Calculated properties

Compound & Case & Theory & Remark & Reaction energy of the ligand's uptake [eV] \\
\hline
alpha-AlF$_3$ (01-12) slab with one surplus AlF$_3$ formula unit on the surface & reaction Al* + CH3CN(g) → Al(CH3CN)* at the added Al atom (originally bonded to 5 F), 1.92 nm² cell & ωB97M-V//r2SCAN+rVV10 & not checked against measurements; a state may be metastable & -0.76 \\